DFT results

| formula | symmetry | case | expt. | theory | remark | result |
|---|---|---|---|---|---|---|
| CuYGe | P6₃mc, No. 186 | lattice fixed to that of CuYSn | - | HISS | - | calculated band gap 0.0 eV |
| MnPt₅ | Cmmm, No. 65 | (010)-plane biaxial strain: +2%, cell clamped out of plane | - | HSE06 | - | density of states within about 0.2 eV of the Fermi level 0.440 states/eV per atom; spin polarisation near the Fermi level 5.04 %; largest spin moment on one atom 4.397 μB; energy relative to the unstrained cell 17.03 meV/atom; mean in-plane stress, positive in tension 8.651 GPa |
| Ti₆CO₂ | P3̄1m, No. 162 | - | - | r2SCAN | - | energy of formation -1.6 eV/atom |
| ordered In₀.₅Al₀.₅Se | R3m, No. 160 | - | - | PET-OMAD-S (machine-learned potential) | - | bulk modulus 50 GPa |
| Be2Zn5S4Se3 | R3m | - | - | PET-OMAD-S (machine-learned potential) | - | elastic constant C44 29.89 GPa; Poisson's ratio (Hill average) 0.296; longitudinal speed of sound in a polycrystal 5.207 km/s; transverse speed of sound in a polycrystal 2.802 km/s; elastic Debye temperature 348.7 K |
| 2H-SiC | P6₃mc, No. 186 | strained +4.5% in shear between [11̄00] and [0001] | unstrained SiC (3C, F-43m): smallest direct gap = 6.0 eV (298 K) | r2SCAN | - | calculated smallest direct gap 4.484 eV |
| ordered W₀.₅Mo₀.₅Se₂ | Cm, No. 8 | under an applied pressure of 6 GPa | - | optPBE-vdW | - | lowest optical phonon at the zone centre (negative if imaginary) 100.8 cm⁻¹ |
| TaNiGa | F4̄3m, No. 216 | (001)-plane biaxial strain: +2%, cell clamped out of plane | - | MS-PBEl | - | calculated smallest direct gap 0.226 eV |
| ordered ZrPtSe₃.₅Te₀.₅ | P3m1, No. 156 | - | - | LDA | - | density of states within about 0.4 eV of the Fermi level 0.263 states/eV per atom |
| MnNi | Pmmn, No. 59 | - | - | r2SCAN | - | density of states within about 0.4 eV of the Fermi level 1.391 states/eV per atom; highest zone-centre vibration of the computed cell 334.9 cm⁻¹ |
| NbRuSi | P-6m2 | +1% biaxial strain in the (10-10) plane | - | HSE06 | without LO-TO splitting | top optical phonon 372 cm-1 |
| CuAgAl2C2O2Cl8 | P1 | - | - | r²SCAN+D3(BJ) | - | lattice constant a 6.877 Å; lattice constant b 6.977 Å; lattice constant c 8.524 Å; density 2.480 g/cm³; mean distance to the nearest neighbour 1.863 Å; shortest distance from O to its first shell of neighbours 1.124 Å |
| TiAlH₆ | R3̄, No. 148 | - | - | BEEF-vdW | doubtful: it relaxed to a cell whose proportions differ from the given one's by over 8% | volume 9 Å³/atom |
| Cs2KRbCa4Sb4 | I4mm | -0.5% uniaxial strain along [100] | - | vdW-DF-cx | - | calculated smallest direct gap 1.619 eV |
| Sc₄Se₃O₄ | Amm2, No. 38 | - | - | r2SCAN | - | energy of formation -2.9 eV/atom |
| MgLa₂SiO₆ | I4/m, No. 87 | biaxially strained by -1.2% in the (001) plane | - | MACE-MPA-0 (machine-learned potential) | - | energy relative to the unstrained cell 3.486 meV/atom; mean in-plane stress, positive in tension -4.219 GPa |